According to r2SCAN+rVV10, the (010) surface of Ba6PtS5 (space group C2/m) (20.1 Å film) has an ionization energy of 4.09 eV.

According to HSEsol, the NaAgF2(100) surface (space group C2/m) (t_film = 13.6 Å) has an ionization energy of 6.91 eV.

At the HSE03 level, the GaAlAsSb(11-20) surface (space group R3m) (t_film = 6.3 Å) shows an ionization energy of 5.29 eV.

According to HSE12, the (11-20) surface of Hf3N4 (space group R-3m) (5.1 Å film) has an ionization energy of 3.83 eV.

At the PBEsol level, the (100) surface of CsNa2TaS4 (space group I-42m) (10.8 Å film) shows an ionization energy of 5.88 eV.

At the PBEsol level, the BiSb3Se6(010) surface (space group P2_1/m) (t_film = 8.0 Å) shows an ionization energy of 5.24 eV.

According to mBEEF, the Ga3AlP3Sb(11-20) surface (space group R3m) (t_film = 9.9 Å) has an ionization energy of 5.23 eV.

At the r²SCAN level, the (001) surface of UCrO4 (space group P21/c) (5.3 Å film) (remark: doubtful) shows an ionization energy of 4.17 eV.

At the HSE06+D3 level, a two-dimensional crystal of ReSeTe (space group P-1) (1 ML) shows an ionization energy of 5.33 eV.

At the vdW-DF3-opt1 level, the (010) surface of HgZn4S2Te3 (space group Cm) (4.1 Å film) shows an ionization energy of 5.74 eV.

According to PBEsol+D3(BJ), the ordered Rb2S0.5Se0.5(11-20) surface (space group R-3m) (t_film = 11.0 Å) has an ionization energy of 3.32 eV.

According to HLE17, the ordered Cd0.6Hg0.4S(010) surface (space group Imm2) (t_film = 10.3 Å) has an ionization energy of 7.46 eV.

At the HSE06 level, selenium-site tellurium (site 1 of 2) in a sheet of Sb2Se3 (1/18 substitution) (remark: doubtful: the result may have an error that comes from the set-up or the analysis) shows an ionization energy of 5.35 eV.

At the HSE06 level, the SrCu2SiS4(100) surface (space group I-42m) (t_film = 12.3 Å) shows an ionization energy of 5.60 eV.

According to OFR2, the (001) surface of Zr2TiO6 (space group P42/mnm) (14.1 Å film) has an ionization energy of 4.48 eV.

According to HSE06, the Ca2SnTe3(11-20) surface (space group P-3m1) (t_film = 13.4 Å) has an ionization energy of 4.57 eV.

According to AM05, the Rb2O(11-20) surface (space group R-3m) (t_film = 6.3 Å) (remark: doubtful: the cells may differ in a second way, such as a distortion that only some of them made, so their differences needn't come from the stated change) has an ionization energy of 1.16 eV.

At the rMS-RPBEl level, the Ca3InN3(0001) surface (space group P6_3/m) (t_film = 7.5 Å) shows an ionization energy of 3.77 eV.

At the PBEsol level, a (11-20) slab of MgCd2HgTe4 (≈9-Å-thick layer) shows an ionization energy of 5.29 eV.

At the r2SCAN+rVV10 level, the (100) surface of Ca3HfZr2N6 (space group C2/m) (21.1 Å film) shows an ionization energy of 3.45 eV.

According to PBEsol, the IrSiTe(100) surface (space group P2_1/c) (t_film = 17.3 Å) has an ionization energy of 5.13 eV.

At the HSE06 level, the (11-20) surface of RbLiPbCl6 (space group P312) (6.6 Å film) shows an ionization energy of 8.56 eV.

At the SCAN+rVV10 level, the (010) surface of Ag2GeTe3 (space group Cmc21) (11.4 Å film) shows an ionization energy of 5.14 eV.

According to HSE06, the Sn2SSe2Te(110) surface (space group Imm2) (t_film = 5.4 Å) has an ionization energy of 4.87 eV.